Calculated properties

We ran r²SCAN ΔSCF on r²SCAN+rVV10 geometries on a surface Ta atom (bonded to 10 Ta, and to N of the adsorbate; 0.2 Å above the adsorbate-free surface's top heavy atom; one of 2 alike) beside intact adsorbed HfCp(NMe2)3 on adsorbate-free Ta(110) (surface coverage 0.81 nm⁻²) (remark: its lab check passed, but had no case like this; partly dissociated, with a bond stretched by over 18%) and found that its Ta 4f7/2 core-level binding energy relative to EF (calibrated against one experimental peak) is 21.98 eV, its Ta 4f7/2 BE shift from the substrate signal is 0.42 eV, its Ta 4f7/2 CLS in the initial-state approximation, relative to the substrate peak is 0.48 eV and its relaxation contribution to the Ta 4f7/2 chemical shift with respect to the substrate peak is -0.06 eV.

We ran r²SCAN+rVV10 on r²SCAN geometries on one impact of a neutral 5 eV O atom on rearranged amorphous Si3N4 with NH2 and NH groups (0 K slab, normal-incidence trajectory whose line lies 1.12 Å from N 4.2 Å under the top and 0.41 Å from Si 5.2 Å under the top) (remark: not checked against measurements; one trajectory, not a mean; a learned potential made the glass) and found that its long-term energy change, relaxed O-bearing slab and sputtered species at rest, relative to the intact slab plus the free O projectile is -1.56 eV.

We ran DFT (r2SCAN) on interstitial gold atom at a pure-edge Lomer dislocation in silicon (Fd-3m) (Burgers vector 1/2⟨110⟩, line along ⟨110⟩, glide plane (001), core structure: 5/7 ring, one defect per 15.4 Å of line) (remark: this method missed its lab check; the crystal between the cell's cores is strongly sheared) and found that its binding energy to the dislocation (positive = attractive) for a mid-gap Fermi level, charge state 0 at the core and +1 in the bulk is 1.92 eV, its segregation energy to the dislocation for charge state +1, sign chosen so that positive means attraction is 1.86 eV, its segregation energy to the dislocation for charge state 0, sign chosen so that positive means attraction is 2.21 eV and its segregation energy to the dislocation for charge state -1, sign chosen so that positive means attraction is 2.45 eV.

When AlCl3I* → AlCl3* + I* on θ-CuAl2(101) (Al/Cu-terminated) is calculated with rev-vdW-DF2 (remark: this method missed its lab check), the reaction barrier measured from the adsorbed reactant is 0.00 eV.

We ran LAK on r²SCAN geometries on an In atom (bonded to 6 O; 3.64 Å from the defect) at an O vacancy (charge +2; the missing O was bonded to 3 In and 1 Zn; nearest metals In at 2.5 Å, In at 2.6 Å, Zn at 2.7 Å, In at 2.9 Å and In at 3.4 Å) in amorphous oxide with a metal composition of In:Ga:Zn = 3:1:1 (remark: such values missed their lab check, which had only other elements; a learned potential made the glass) and found that its ¹¹⁵In quadrupolar coupling constant C_Q is -264 MHz.

When a surface Ti atom (bonded to 5 O, and to Cl of the adsorbate; 1.6 Å below the adsorbate-free surface's top heavy atom) beside intact adsorbed MoO2Cl2 on hydroxylated anatase TiO2 (001) facet with 4.7 singly coordinated OH groups per nm² (surface coverage 0.78 nm⁻²) is calculated with r²SCAN ΔSCF on r²SCAN+rVV10 geometries (remark: its lab check passed, but had no case like this; the real surface's full reconstruction is left out; less sure for a transition metal in a compound), the Ti 2p3/2 BE shift from the substrate signal is -0.06 eV, the Ti 2p3/2 CLS in the initial-state approximation, relative to the substrate peak is -0.16 eV and the relaxation contribution to the Ti 2p3/2 chemical shift with respect to the substrate peak is 0.10 eV.

When an O atom (bonded to 3 In and 1 Zn; 2.72 Å from the defect) at two interstitial H from a split H2 (charge 0; as one H on metal and a hydroxyl; the metals nearest to either H are Zn at 1.6 Å, In at 2.7 Å, In at 2.8 Å, Zn at 2.8 Å and In at 3.1 Å) in amorphous oxide with a metal composition of In:Ga:Zn = 2:1:2 is calculated with HSE06 on r²SCAN geometries (remark: such values missed their lab check; a learned potential made the glass), the ¹⁷O quadrupolar coupling constant C_Q is -3.05 MHz.

We ran r²SCAN molecular dynamics on one impact of a neutral 50 eV Ar atom on rearranged form of amorphous Al2O3 with F (incident along the normal, aimed at a point 0.1 Å from the middle of the widest gap between the top atoms, on a line that passes 0.39 Å from Al 1.4 Å below the top and 1.55 Å from O 0.9 Å below the top, slab at 0 K, depths below the host's highest atom, negative above it) (remark: one trajectory, not a mean; a learned potential made the glass) and found that its kinetic energy carried by the projectile 33.1 fs into the trajectory is 2.32 eV, its kinetic energy carried by the projectile 52.9 fs into the trajectory is 2.14 eV, its kinetic energy carried by the projectile 102.1 fs into the trajectory is 1.39 eV, its kinetic energy carried by the projectile 124.8 fs into the trajectory is 1.76 eV, its kinetic energy carried by the projectile 146.2 fs into the trajectory is 1.90 eV and its kinetic energy carried by the projectile 187.4 fs into the trajectory is 2.00 eV.

We ran DD-PBE0 on HSE06 geometries on Mo at the Zn position in wurtzite zinc(II) oxide (P63mc) (charge +3, spin 1/2, about Cs symmetry, nucleus: Zn with 4 O at 1.90 to 2.20 Å, 3.12 Å from the atom with the most spin, mean of 2 alike) (remark: the isotropic part lacks core polarization) and found that its ⁶⁷Zn isotropic hyperfine interaction A_iso is 14.7 MHz and its ⁶⁷Zn dipolar hyperfine coupling T (A∥ = a_iso + 2T) is 0.41 MHz.

We ran optB86b-vdW on r²SCAN geometries on vacancy-assisted W migration in Ru2Al3 (I4/mmm) (substitutional on the Al site, paired with V_Al) (remark: not checked against measurements) and found that its impurity–vacancy binding energy (positive if attractive) is 0.23 eV.

We ran r²SCAN+rVV10 on the reaction Si-O + HBr → Si-Br + H-O of one molecule with one Si-O bond in SiOₓ glass (x = 1.75, simulated as Si40O70) (at one 1.63 Å bond picked as typical, with the attacked Si bonded to 3 O and 1 Si, and the leaving O to 2 Si at an angle of 147° to the bond, in the product) (remark: the glass is a bond-switching model; the attacked bond doesn't fully break) and found that its Si–O distance (attacked atom to leaving atom) is 1.82 Å, its Si–Br_mol distance at the attacked Si is 2.48 Å, its distance of the transferred hydrogen atom from the molecule's bromine atom is 3.96 Å and its distance d(O–H) between the leaving and transferred atoms is 1.00 Å.

When N on O's site in monoclinic ZrO2 (P21/c) (on the O site with 3 Zr neighbours at a mean 2.09 Å, net spin 0 μB at charge +5 and 1 μB at charge +4) is calculated with DD-r²SCAN (remark: it has rearranged away from the named sites; such values missed their lab check), the emission linewidth at 0 K for electron capture by the +5 charge state is 0.64 eV.

We ran transition-state theory with Eckart tunneling on ωB97M-V//ωB97X-D3(BJ) on the Ti(CH2)Cl3 + OH abstraction channel of the gas-phase O + Ti(CH3)Cl3 reaction (remark: not checked against measurements; a lower saddle may exist) and found that its log10 of the high-pressure-limit rate constant (cm³ molecule⁻¹ s⁻¹) at 100 °C is -14.7, its log10 of the high-pressure-limit rate constant (cm³ molecule⁻¹ s⁻¹) at 200 °C is -14.2, its log10 of the high-pressure-limit rate constant (cm³ molecule⁻¹ s⁻¹) at 300 °C is -13.8 and its log10 of the high-pressure-limit rate constant (cm³ molecule⁻¹ s⁻¹) at 400 °C is -13.5.

We ran CCSD(T)//ωB97X-D3(BJ) on the vapor-phase conversion of TaF5 and SiCl(CH3)3 into TaClF4 and SiF(CH3)3 by exchange of ligands (remark: not checked against measurements) and found that its ΔH of reaction at 298 K is -10.4 kJ/mol.

When a complex of Y at the Zr position and a H interstitial in HZO (Pc) (polar orthorhombic phase, Hf and Zr in alternate (001) planes, charge +1, spin 1/2, about C1 symmetry, nucleus: H with 1 O at 0.97 Å, 1 Hf at 2.43 Å, 1 Zr at 2.43 Å and 1 Y at 2.74 Å, part of the defect, 2.96 Å from the atom with the most spin) is calculated with hybrid DFT (HSE06) (remark: a lower, rearranged state exists), the eigenvalue of A(¹H) closest to zero is -1.37 MHz, the ¹H principal hyperfine coupling constant (intermediate in magnitude) is -3.48 MHz and the ¹H A-tensor principal component of greatest magnitude is 4.85 MHz.

When IrCl(CO)3 on the Al/Ir-terminated IrAl(110) surface at an initial Ir adatom coverage of 15.6 nm⁻² (1.02 nm² of surface per periodic cell) is calculated with r²SCAN+rVV10//rev-vdW-DF2 (remark: the same calculation in rev-vdW-DF2 missed its lab check on clean surfaces; it may split as it lands), the adsorption energy E_ads (negative = bound) is -4.65 eV.

We ran DFT (r2SCAN) on polar orthorhombic (Pca21) ZrO2 with Mg on 3.12% of the cation sites, compensating vacancies on 1.56% of the O sites and uncompensated vacancies on 1.56% of the O sites (stress-free, one quasi-random Zr31MgO62 cell, uniform polarization reversal with the polar and spacer layers swapping roles) (remark: the same calculation in r2SCAN+rVV10 missed its lab check; real films switch at far lower fields) and found that its intrinsic coercive field for forward switching, from the steepest slope of the energy path is 8.4 MV/cm and its Ec,int from the path's maximum slope, backward direction is 4.1 MV/cm.

We ran r²SCAN+rVV10//rev-vdW-DF2 on the reaction TiCpCl3* → TiCpCl2* + Cl* on Al-terminated γ-TiAl(110) precovered with 17.5 Al per nm² (1.37 nm² of surface per periodic cell) (remark: the same calculation in rev-vdW-DF2 missed its lab check on clean surfaces' barriers; the energy of spin polarization is rev-vdW-DF2's; an adsorbed state may be short-lived; the slab's lower magnetic state isn't used) and found that its reaction barrier measured from the adsorbed reactant is 0.06 eV.

We ran CCSD(T)//ωB97X-D3(BJ) on the gas-phase dissociative ionization e⁻ + SiCpCl3 → SiCpCl2⁺ + Cl + 2 e⁻ (remark: not checked against measurements) and found that its thermochemical onset at 0 K is 11.27 eV.

We ran DFT (r2SCAN) on V_O with NH added, near the amorphous SiO2/amorphous InGaZnO4 interface (0.7 angstroms inside the InGaZnO4 (amorphous) from interface 2) (remark: one site in one model; not checked against measurements) and found that its dissociation energy into the defect plus a free NH radical (positive if bound), charge 0 conserved is 5.82 eV.

We ran PBE0-D3(BJ) on a saddle from the learned potential OrbMol-v2 on the gas-phase reaction MoO2(acac)2 + C6H5OH → MoO2(OC6H5)(acac) + Hacac (second reactant: a molecular model of a phenolic hydroxyl; surface modeled: an oxidised carbon mask, or a resist; Hacac: acetylacetone (enol), acac: acetylacetonate) (remark: not checked against measurements; DFT didn't confirm this saddle) and found that its singlet TS electronic energy with respect to the isolated reactants is -10.3 kJ/mol.

We ran rev-vdW-DF2 on the band of the O-H stretch of hydrogen-bonded OH bonded to Si (the 3rd highest in wavenumber of 3 such; one mode per cell) at the reacting site after the step O-H* + SiMe3(OEt) → O-SiMe2(OEt)* + CH4 on amorphous SiO2 with 4.1 OH per nm² (1.5 nm² cell) (remark: not checked against measurements; one small patch, and a learned potential made the glass; the product may have lower forms) and found that its IR intensity per cell with the field normal to the surface is 89 km/mol.

When the third transition state in the aqueous cleavage of the Si-O bond of Si(OH)3-OAl(OH)2(H2O) (a cluster model of a silicate of Al) by acid hydrolysis with H3O⁺ (3 further explicit waters, etchant at 1 mol/L, associative path; at this point: Si-O breaks) is calculated with B3LYP-D4/C-PCM, the imaginary frequency (absolute value) is 69 cm^-1.

We ran RPBE on Si diffusion along the coincidence interface of Ir(111) with Si-terminated 3C-SiC(111) (4:3 lattice match, 30° rotation, strains of 1.9% and 1.9% in SiC) (remark: the same calculation in r2SCAN missed its lab check; an idealized interface) and found that its segregation energy from the energetically most favorable site in bulk iridium (negative if exothermic) is -0.62 eV.